formula & space group & method & d_min(Ca–first shell) [Å] & maximum distance from Ca to its first-shell neighbors [Å] \\
\hline
ordered Sr0.2Ca0.8O & C2/m, monoclinic & DFT-r2SCAN & 2.352 & 2.481 \\
tricalcium tungstate & P2_1/c, monoclinic & DFT-r2SCAN & 2.268 & 2.754 \\